DFT results

Calculations on a single W adatom on Pt(111) under 3% of biaxial tension with RPBE (remark: not checked against measurements; the adatom is metastable, as it's lower once it enters or rearranges the surface) yield a minimum activation energy for surface diffusion by hopping of 0.534 eV.